DFT results

Calculations on Al2SiO (I-42d) with DFT-LDA (remark: doubtful: it includes the strain energy of another functional's geometry) yield a formation energy per atom of -1.03 eV per atom.
Calculations on orthorhombic niobium chromium silicide Nb₂CrSi₆ (C222) with r²SCAN yield a formation energy per atom of -0.36 eV per atom.
With HSE, we obtain for rhombohedral cadmium zinc oxide CdZn₃O₄ (R3̄m) (remark: doubtful: it includes the strain energy of another functional's geometry) a formation energy per atom of -1.30 eV per atom.
Calculations on tetragonal AuGa₃As₂Se₂ (P4̄m2) with MACE-MPA-0 (machine-learned potential) yield a formation energy per atom of -0.33 eV per atom.
Calculations on monoclinic titanium tantalum silicide Ti₂Ta₃Si₄ (P2₁/c) with HSE (remark: doubtful: it includes the strain energy of another functional's geometry) yield a formation energy per atom of -0.74 eV per atom.
With HSE06+D3(BJ), we obtain for HfZr2VTe8 (P2/m) a formation energy per atom of -0.90 eV per atom.
With MACE-MPA-0 (machine-learned potential), we obtain for tetragonal intermetallic YbNiIn₅ (P4/mmm) a formation energy per atom of -0.29 eV per atom.
Calculations on rhombohedral manganese tin selenide Mn₃Sn₂Se₂ (R3̄m) with GAM (remark: doubtful: it includes the strain energy of another functional's geometry) yield a formation energy per atom of 0.09 eV per atom.
With GGA-PBEsol, we obtain for MgCuAgI4 (Ama2) a formation energy per atom of -0.69 eV per atom.
With r2SCAN+rVV10, we obtain for TaNi4 (R-3m) a formation energy per atom of 0.19 eV per atom.
Calculations on cubic intermetallic CuInSn (F4̄3m) with GGA-PBEsol yield a formation energy per atom of -0.03 eV per atom.
Calculations on hexagonal Sc₂PBi (P6₃/mmc) with SCAN yield a formation energy per atom of -1.23 eV per atom.
With r²SCAN, we obtain for orthorhombic titanium germanide TiGe₃ (Cmcm) a formation energy per atom of -0.19 eV per atom.
Calculations on monoclinic C₁₀H₁₆N₂O₃Se₄ (C2/c) with HSE06+D3(BJ) yield a formation energy per atom of -0.12 eV per atom.
Calculations on CuTl5 (P4/mmm) with optB88-vdW (remark: doubtful: it includes the strain energy of another functional's geometry) yield a formation energy per atom of 0.12 eV per atom.
Calculations on monoclinic intermetallic V₄Pd₅Pt₃ (C2) with DFT-LDA (remark: doubtful: it includes the strain energy of another functional's geometry) yield a formation energy per atom of -0.42 eV per atom.
Calculations on monoclinic intermetallic La₄PdIrSn₈ (Cm) with BEEF-vdW (remark: doubtful: it includes the strain energy of another functional's geometry) yield a formation energy per atom of -0.66 eV per atom.
Calculations on trigonal H₂Zn₂O₃ (P3̄m1) with r2SCAN+D3(BJ) yield a formation energy per atom of -1.32 eV per atom.
Calculations on La3LuNi4Sn2 (Amm2) with r²SCAN yield a formation energy per atom of -0.53 eV per atom.
Calculations on monoclinic nickel palladium carbide NiPd₅C₂ (C2) with MACE-MPA-0 (machine-learned potential) yield a formation energy per atom of 0.23 eV per atom.
Calculations on hexagonal lithium copper selenide LiCuSe (P6₃/mmc) with SevenNet-l3i5 (machine-learned potential) yield a formation energy per atom of -0.60 eV per atom.
With r²SCAN, we obtain for trigonal dizirconium carbide (P3̄m1) a formation energy per atom of -0.74 eV per atom.
With r²SCAN, we obtain for tetragonal intermetallic Sc₂Co₉Ga (P4/mmm) a formation energy per atom of -0.06 eV per atom.
With GGA-PBEsol, we obtain for orthorhombic In₂B₃As₃Sb₂ (Imm2) a formation energy per atom of 0.29 eV per atom.
With r²SCAN, we obtain for orthorhombic Ga₅N₃PAs (Imm2) a formation energy per atom of -0.36 eV per atom.
Calculations on tetragonal intermetallic TaRu₄Al₃ (P4/mmm) with r²SCAN yield a formation energy per atom of -0.79 eV per atom.
With SCAN, we obtain for Cd2HgSSe2 (Cmc21) (remark: doubtful: it includes the strain energy of another functional's geometry) a formation energy per atom of -0.53 eV per atom.
With GGA-PBEsol, we obtain for orthorhombic intermetallic Cu₁₀Au₂In₃Bi (Pmmm) a formation energy per atom of 0.06 eV per atom.
With vdW-DF-cx, we obtain for monoclinic InGaAl₄P₂As₄ (C2/m) (remark: doubtful: it includes the strain energy of another functional's geometry) a formation energy per atom of -0.22 eV per atom.
With PET-MAD-S 1.6 (machine-learned potential), we obtain for tetragonal intermetallic V₄GaPb (P4/mmm) a formation energy per atom of 0.05 eV per atom.
Calculations on tetragonal intermetallic Sc₄IrCu₃ (I4/mmm) (I4/mmm order with 50% unlike pairs) with GGA-PBEsol yield a formation energy per atom of -0.47 eV per atom.
With SevenNet-l3i5 (machine-learned potential), we obtain for trigonal intermetallic Ni₂Pd₂In₅Bi (P3m1) a formation energy per atom of -0.25 eV per atom.